DFT results

(11-26)-oriented N₄O₂Ti₉ surface (space group No. 165) by r2SCAN → surface energy 2.30 J/m²
(100)-oriented Hf₁₅MoO₃₂ surface (space group No. 8) by r2SCAN (remark: may be polar) → surface energy 1.35 J/m²
(111)-oriented Au₂CdO₄Si surface (space group No. 82) by r2SCAN (remark: perhaps lowered by a distortion) → surface energy 0.23 J/m²
HfTi4N4 (space group C2/m), (201) surface by r2SCAN+rVV10 → surface energy 2.04 J/m²
(101)-oriented Ga₄La₂Sc₃ surface (space group No. 14) by r2SCAN+rVV10 → surface energy 1.40 J/m²
BiSc3(BO3)4 (space group R32), (10-11) surface by r2SCAN → surface energy 0.85 J/m²
Lu₂Ge₂O₇ (lutetium pyrogermanate) (space group No. 12), (111) surface plane by r2SCAN → surface energy 1.25 J/m²
(132)-oriented AlFe₂Pt₃ surface (space group No. 65) by r2SCAN → surface energy 1.64 J/m²
LiIr (space group P-6m2), (0001) surface by r2SCAN → surface energy 1.23 J/m²
(0001)-oriented ilmenite magnesium titanate surface by r2SCAN → surface energy 1.21 J/m²
(021)-oriented CCr₂V surface (space group No. 63), no spin by r2SCAN → surface energy 3.20 J/m²
(101)-oriented AuP surface (space group No. 74) by r2SCAN → surface energy 0.82 J/m²
(100)-oriented Ca₆O₈Sn surface (space group No. 225) by r2SCAN → surface energy 0.80 J/m²
(001)-oriented ordered BeGeAs₀.₅P₁.₅ surface (space group No. 5) by r2SCAN → surface energy 1.10 J/m²
(0001)-oriented La₇O₄₈Sb₈Ti₈V surface (space group No. 149) by r2SCAN → surface energy 1.18 J/m²
(111)-oriented Mg₂N₃Nb surface (space group No. 9) by r2SCAN → surface energy 1.78 J/m²